SG4 gives Zn<sub>4</sub>Hg<sub>2</sub>S<sub>3</sub>Te<sub>3</sub> [P3m1, trigonal] a volume per atom of 25.4 Å³ per atom. SCAN+rVV10 gives arsenic nitride (AsN) [C2/m, monoclinic] a volume per atom of 22.8 Å³ per atom. vdW-DF2 predicts that RhRbTe<sub>2</sub> [R3m, rhombohedral] has a volume per atom of 33.3 Å³ per atom. PET-OMat-S (machine-learned potential) predicts that Fe<sub>6</sub>TiTa<sub>3</sub>Sc<sub>2</sub> [I4mm, tetragonal] has a volume per atom of 14.3 Å³ per atom. PET-OMAD-S (machine-learned potential) predicts that CuNiRhZr [Pmmm, orthorhombic] (uniaxial strain ∥ [001]: +1.5%) has a volume per atom of 13.9 Å³ per atom. AM05 gives GaPd<sub>2</sub>Mg [Cmcm, orthorhombic] a volume per atom of 14.8 Å³ per atom. OFR2 gives ordered GaSb<sub>0.625</sub>As<sub>0.375</sub> [I-4m2, tetragonal] a volume per atom of 26.0 Å³ per atom. SevenNet-0 (machine-learned potential) gives Y4NO3 [Pm-3m] a volume per atom of 14.2 Å³ per atom. mBEEF gives PdTi<sub>2</sub>N [P6<sub>3</sub>/mmc, hexagonal] a volume per atom of 12.5 Å³ per atom. HSE06 hybrid DFT predicts that NiPdGe [P4/nmm, tetragonal] (uniaxial strain ∥ [001]: +1%) has a volume per atom of 13.4 Å³ per atom. mBEEF predicts that Au<sub>2</sub>Ag<sub>2</sub>CaSrSi<sub>4</sub> [C222, orthorhombic] has a volume per atom of 19.2 Å³ per atom. GGA-PBEsol gives Ca3Zn5S7Se [P3m1] a volume per atom of 23.2 Å³ per atom. MACE-MPA-0 (machine-learned potential) gives Pd<sub>2</sub>Hf [I4/mmm, tetragonal] a volume per atom of 17.4 Å³ per atom. r2SCAN meta-GGA predicts that Ca<sub>2</sub>NaKI<sub>2</sub>Br<sub>4</sub> [Amm2, orthorhombic] has a volume per atom of 33.9 Å³ per atom. MACE-MPA-0 (machine-learned potential) predicts that SnTiSr<sub>2</sub>O<sub>6</sub> [C2/m, monoclinic] has a volume per atom of 12.9 Å³ per atom. DFT-LDA gives MoYN<sub>3</sub> [P2<sub>1</sub>/m, monoclinic] a volume per atom of 14.8 Å³ per atom.